rhombohedral ordered In$_{0.5}$Ga$_{2.5}$BP$_4$ in #160 by DFT-PBEsol => E$_{form}$ -0.17 eV atom⁻¹
Co6Pt2SiGe3 in P3m1 by PET-OMat-S (machine-learned potential) => E$_{form}$ -0.19 eV atom⁻¹
monoclinic CdI$_4$Ta in #12 by revTPSS (remark: doubtful: it includes the strain energy of another functional's geometry) => E$_{form}$ -0.30 eV atom⁻¹
cubic NbRb$_3$Te$_4$ in #217 by DFT (r2SCAN) => E$_{form}$ -0.99 eV atom⁻¹
tetragonal Al$_2$SSe$_2$ in #109 by hybrid DFT (HSE06) => E$_{form}$ -1.04 eV atom⁻¹
Pd2InPb3 in Fmm2 by hybrid DFT (HSE06) => E$_{form}$ -0.36 eV atom⁻¹
trigonal AsIn$_6$P$_3$Sb$_2$ in #156 by PET-MAD-S 1.6 (machine-learned potential) => E$_{form}$ -0.28 eV atom⁻¹
hexagonal Ge$_2$Mg in #191 by DFT-PBEsol => E$_{form}$ 0.01 eV atom⁻¹
WMo5N3 in P3m1 by r2SCAN+SOC => E$_{form}$ -0.27 eV atom⁻¹
trigonal HfO$_6$Sn$_2$ in #162 by DFT-PBEsol => E$_{form}$ -2.31 eV atom⁻¹
tetragonal CdCrGa$_2$Rh$_4$ in #123 by MS-PBEl (remark: doubtful: it includes the strain energy of another functional's geometry) => E$_{form}$ -0.44 eV atom⁻¹
monoclinic Au$_6$In$_5$ in #12 by hybrid DFT (HSE06) (remark: doubtful: it includes the strain energy of another functional's geometry) => E$_{form}$ -0.19 eV atom⁻¹
Ti2WMoS8 in Pmm2 by DFT (LDA) (remark: doubtful: it includes the strain energy of another functional's geometry) => E$_{form}$ -1.17 eV atom⁻¹
tetragonal ordered Sc$_4$FeIn$_{0.5}$Ga$_{2.5}$ in #139 by DFT-PBEsol => E$_{form}$ -0.52 eV atom⁻¹
orthorhombic Co$_2$NiPtSi$_4$ in #38 by DFT-PBEsol => E$_{form}$ -0.56 eV atom⁻¹
tetragonal BaO$_6$PbTa$_2$ in #123 by DFT (r2SCAN) => E$_{form}$ -2.70 eV atom⁻¹